Simulation summary

compound & space group & case & theory & work function [eV] \\
\hline
tetragonal Al4 Ru5 Ti1(110) surface & P4/mmm, #123 & 4.2 Å film & HISS & 4.69 \\
orthorhombic Co1 Hf1 Si1(001) surface & Pnma, #62 & 7.0 Å film & r2SCAN+rVV10+SOC & 3.81 \\
rhombohedral Cu1 Rh3(11$\bar{2}$0) surface & R$\bar{3}$m, #166 & 13.3 Å film & vdW-DF-C09 & 4.60 \\
monoclinic Ge2 Si1 Sn2(010) surface & C2/m, #12 & 3.8 Å film & WC & 4.52 \\